{"formula": "ordered Sn0.75Ge0.25O", "sg": "R3, #146", "xc": "HSE", "theoretical band gap [eV]": 2.64}
{"formula": "MoSiTi2", "sg": "Ama2, #40", "xc": "r²SCAN+SOC", "theoretical band gap [eV]": 0.00}